{"formula": "H2MnOCl2", "sg": "Pnma", "xc": "DFT (r2SCAN)", "net magnetic moment [μB/atom]": 0.83}
{"formula": "Ir2CoZn", "case": "(110) film, about 8 Å thick", "xc": "mBEEF", "net magnetic moment [μB/atom]": 0.49}
{"formula": "FePd₂O₆", "sg": "P3̄1m", "case": "2D slab, 3 layers", "xc": "rVV10", "net magnetic moment [μB/atom]": 0.22}
{"formula": "CaFeO₂Cl", "sg": "C2/m", "xc": "HSE03", "remark": "not the ground state", "net magnetic moment [μB/atom]": 1.00}
{"formula": "FeRhCoGa", "sg": "F4̄3m", "case": "(110) surface, 8.2 Å film", "xc": "hybrid DFT (HSE06)", "net magnetic moment [μB/atom]": 1.31}
{"formula": "FeCo₂Ni", "sg": "R3m", "xc": "DFT (PBEsol)", "net magnetic moment [μB/atom]": 1.57}
{"formula": "FePd₂Ni₆", "sg": "C2/m", "case": "(100) surface, 10.2 Å film", "xc": "DFT (PBEsol)", "net magnetic moment [μB/atom]": 0.84}
{"formula": "VPt₂S₄Te₂", "sg": "C2/m", "case": "2D slab, 2 layers", "xc": "rVV10", "net magnetic moment [μB/atom]": 0.14}
{"formula": "Fe₅Pt", "sg": "R3̄m", "xc": "DFT (r2SCAN)", "remark": "not the ground state", "net magnetic moment [μB/atom]": 2.48}
{"formula": "HfTiC₂", "case": "thin film exposing the (100) face, about 10 Å thick ({110} on the underlying cubic axes), with Cr for the outermost Ti", "xc": "DFT (PBEsol)", "net magnetic moment [μB/atom]": 0.15}
{"formula": "FePdNi", "sg": "I4mm", "case": "(100) surface, 5.2 Å film", "xc": "DFT (PBEsol)", "net magnetic moment [μB/atom]": 1.32}
{"formula": "IrCoCuAl", "sg": "F4̄3m", "xc": "vdW-DF", "net magnetic moment [μB/atom]": 0.27}
{"formula": "LaTa2Fe3", "sg": "P4/mmm", "case": "(110) surface, 4.3 Å film", "xc": "HISS", "net magnetic moment [μB/atom]": 0.63}
{"formula": "YZnFeO6", "sg": "P312", "xc": "r2SCAN-L", "remark": "doubtful", "net magnetic moment [μB/atom]": 0.28}
{"formula": "Co3Si", "sg": "I4/mmm", "xc": "DFT (PBEsol)", "net magnetic moment [μB/atom]": 0.93}
{"formula": "Mn₄Rh₄CoIr₃Si₄", "sg": "P4̄3m", "xc": "DFT (PBEsol)", "net magnetic moment [μB/atom]": 1.21}
{"formula": "Co2Cu3", "sg": "C2/m", "xc": "DFT (PBEsol)", "net magnetic moment [μB/atom]": 0.58}
{"formula": "VSnO4", "sg": "I41md", "xc": "HSE03", "net magnetic moment [μB/atom]": 0.17}
{"formula": "Mg₂CuAs₂O₈", "sg": "P1̄", "xc": "DFT (PBEsol)", "net magnetic moment [μB/atom]": 0.08}
{"formula": "MoInO4", "sg": "Cmmm", "case": "(010) surface, 6.8 Å film", "xc": "GAM", "net magnetic moment [μB/atom]": 0.17}
{"formula": "VOF", "sg": "Pnma", "case": "(001) surface, 10.3 Å film", "xc": "DFT (r2SCAN)", "net magnetic moment [μB/atom]": 0.67}
{"formula": "α-NaCoO₂", "case": "(112̄0) surface, 4.3 Å film", "xc": "hybrid DFT (HSE06)", "net magnetic moment [μB/atom]": 0.67}
{"formula": "Co₂VGe₂", "sg": "I4/mmm", "xc": "r2SCAN+rVV10", "net magnetic moment [μB/atom]": 0.60}
{"formula": "Li₄IrO₄", "sg": "I4/m", "case": "(110) surface, 10.1 Å film", "xc": "DFT (r2SCAN)", "remark": "not the ground state; doubtful: two programs disagree under PBEsol", "net magnetic moment [μB/atom]": 0.33}
{"formula": "CrAl₂", "sg": "I4₁/amd", "case": "(001) surface, 11.5 Å film", "xc": "DFT (r2SCAN)", "net magnetic moment [μB/atom]": 1.06}
{"formula": "Mn₄PdPtNi₆", "sg": "C2/m", "xc": "DFT (r2SCAN)", "net magnetic moment [μB/atom]": 1.60}
{"formula": "Rh₇Ni₂", "sg": "P3̄1m", "case": "(101̄0) surface, 7.9 Å film", "xc": "r2SCAN+rVV10", "net magnetic moment [μB/atom]": 0.59}
{"formula": "GeTiSe₃", "sg": "R3̄", "case": "2D slab, 2 layers", "xc": "r2SCAN+rVV10", "net magnetic moment [μB/atom]": 0.00}
{"formula": "Fe₄Pt₃Pd₂", "sg": "C2/m", "xc": "DFT (r2SCAN)", "net magnetic moment [μB/atom]": 1.63}
{"formula": "HfTiMnRh", "case": "thin film exposing the (110) face, about 9 Å thick", "xc": "DFT (r2SCAN)", "remark": "doubtful", "net magnetic moment [μB/atom]": 0.32}
{"formula": "MnNi₂", "case": "thin film exposing the (001) face, about 11 Å thick ({100} on the underlying cubic axes)", "xc": "BEEF-vdW", "net magnetic moment [μB/atom]": 1.51}
{"formula": "NbVFe₂", "sg": "P4/mmm", "case": "(110) surface, 7.9 Å film", "xc": "DFT (LDA)", "remark": "doubtful", "net magnetic moment [μB/atom]": 0.22}